We ran DFT (r2SCAN) on Sr2InSn6 (Immm) and found that its principal EFG component Vzz at the Sr site is 0.84 ×10²¹ V/m², its electric field gradient asymmetry η at the strontium nucleus is 0.46, its magnitude of the Sr quadrupole coupling constant is 6.19 MHz, its highest-frequency Sr NQR line is 1.01 MHz, its principal EFG component Vzz at the In site is 22.0 ×10²¹ V/m² and its electric field gradient asymmetry η at the indium nucleus is 0.27.
When Fe2Rh6Pd (C2/m) is calculated with DFT (r2SCAN), the principal EFG component Vzz at the Fe site is -1.19 ×10²¹ V/m², the electric field gradient asymmetry η at the iron nucleus is 0.45, the principal EFG component Vzz at the Pd site is -1.14 ×10²¹ V/m², the electric field gradient asymmetry η at the palladium nucleus is 0.20, the magnitude of the Pd quadrupole coupling constant is 18.2 MHz and the highest-frequency Pd NQR line is 5.42 MHz.
We ran r²SCAN+rVV10 on CH7F5N6O2S (P-1) and found that its principal EFG component Vzz at the C site is 2.59 ×10²¹ V/m², its electric field gradient asymmetry η at the carbon nucleus is 0.08, its principal EFG component Vzz at the S site is -6.90 ×10²¹ V/m², its electric field gradient asymmetry η at the sulfur nucleus is 0.06, its magnitude of the S quadrupole coupling constant is 11.6 MHz and its highest-frequency S NQR line is 5.80 MHz.
We ran DFT (r2SCAN) on Pd2AuIn (Pmma) and found that its principal EFG component Vzz at the In site is -5.26 ×10²¹ V/m², its electric field gradient asymmetry η at the indium nucleus is 0.59, its magnitude of the In quadrupole coupling constant is 98.2 MHz and its highest-frequency In NQR line is 15.9 MHz.
We ran DFT (r2SCAN) on LaCu2Al2 (I4/mmm) and found that its principal EFG component Vzz at the La site is 6.46 ×10²¹ V/m², its electric field gradient asymmetry η at the lanthanum nucleus is 0.00, its magnitude of the La quadrupole coupling constant is 32.2 MHz, its highest-frequency La NQR line is 6.90 MHz, its principal EFG component Vzz at the Cu site is -0.68 ×10²¹ V/m² and its electric field gradient asymmetry η at the copper nucleus is 0.00.
When Sr2BN2F (Pnma) is calculated with DFT (r2SCAN), the principal EFG component Vzz at the B site is -3.44 ×10²¹ V/m², the electric field gradient asymmetry η at the boron nucleus is 0.01, the magnitude of the B quadrupole coupling constant is 3.38 MHz, the highest-frequency B NQR line is 1.69 MHz, the principal EFG component Vzz at the F site is 0.42 ×10²¹ V/m² and the electric field gradient asymmetry η at the fluorine nucleus is 0.41.
We ran DFT (r2SCAN) on Ca8Mg2In (Imm2) and found that its principal EFG component Vzz at the Mg site is -0.64 ×10²¹ V/m², its electric field gradient asymmetry η at the magnesium nucleus is 0.22, its magnitude of the Mg quadrupole coupling constant is 3.09 MHz, its highest-frequency Mg NQR line is 0.917 MHz, its principal EFG component Vzz at the In site is -7.51 ×10²¹ V/m² and its electric field gradient asymmetry η at the indium nucleus is 0.11.
When C2H12F5N6Sb (C2/m) is calculated with r²SCAN+rVV10, the principal EFG component Vzz at the Sb site is -35.5 ×10²¹ V/m², the electric field gradient asymmetry η at the antimony nucleus is 0.04, the magnitude of the Sb quadrupole coupling constant is 466 MHz and the highest-frequency Sb NQR line is 140 MHz.